Calculated properties

1. Zr2PdSi2 (space group P4/mbm), neutral Si interstitial, 40-atom cell: DFT (PBEsol) D(E) averaged from about 0.4 eV below to about 0.4 eV above E<sub>F</sub> 0.377 states/eV per atom
2. Al<sub>3</sub>Ru<sub>2</sub>Mg (space group P4/mmm): SG4 (remark: doubtful) D(E) averaged from about 0.4 eV below to about 0.4 eV above E<sub>F</sub> 0.301 states/eV per atom
3. Al<sub>4</sub>Ni<sub>3</sub>Pt (space group I4/mmm), neutral Al vacancy (VAl) (next to 6 Al, 6 Ni and 2 Pt), 32-atom cell: HSEsol D(E) averaged from about 0.4 eV below to about 0.4 eV above E<sub>F</sub> 0.314 states/eV per atom
4. Cu<sub>3</sub>Ag<sub>2</sub> (space group P4<sub>2</sub>/m): hybrid DFT (HSE06) D(E) averaged from about 0.4 eV below to about 0.4 eV above E<sub>F</sub> 0.236 states/eV per atom
5. Zr<sub>3</sub>N<sub>2</sub>S (space group P6<sub>3</sub>/mmc), substitutional Br impurity at the S site (BrS), 1 in 6: DFT-LDA D(E) averaged from about 0.4 eV below to about 0.4 eV above E<sub>F</sub> 0.310 states/eV per atom
6. Al<sub>8</sub>LaCa<sub>3</sub> (space group R3m), neutral Al vacancy (VAl) (site 2 of 4), 48-atom cell: vdW-DF-cx D(E) averaged from about 0.4 eV below to about 0.4 eV above E<sub>F</sub> 0.535 states/eV per atom
7. MoSi2-type AlAu<sub>2</sub> (space group I4/mmm): BLYP D(E) averaged from about 0.4 eV below to about 0.4 eV above E<sub>F</sub> 0.232 states/eV per atom
8. ScPd2Zn3 (space group P6/mmm), Pt substituting for Pd, 25% Pt: DFT (PBEsol) D(E) averaged from about 0.4 eV below to about 0.4 eV above E<sub>F</sub> 0.531 states/eV per atom